Simulation summary

Calculations on cubic MnRhPtZn (space group F-43m) with PET-OMat-S (machine-learned potential) yield a volume of 14.2 Å³/atom.